Simulation summary

PBEsol gives CoW15 (Pm-3m) a magnetic moment of 0.1 μB per atom.